First-principles data

According to SevenNet-0 (machine-learned potential), IrPS (P2₁3, #198) (+1.2% axial strain in the [001] direction) (remark: without LO-TO splitting) has an ω_max(Γ) of 359 cm-1.

At the PBEsol+D3(BJ)-ATM+SOC level, IrSF (P3m1, #156) (at 6 GPa) (remark: without LO-TO splitting) shows an ω_max(Γ) of 480 cm-1.